DFT results

interstitial O at the interfaces of SiO2 with both polar surfaces of 4H-SiC, 7.2 Å into the 4H-SiC from interface 1, the Si face, (0001), of 4H-SiC against SiO2, bonded to 1 C + 2 Si at charge +2, bonded to 4 Si at charge -2; hybrid DFT (HSE06) (remark: one site in one model; this method missed its lab check); effective electron correlation energy, U_eff, of the defect in charge state -1: -3.23 eV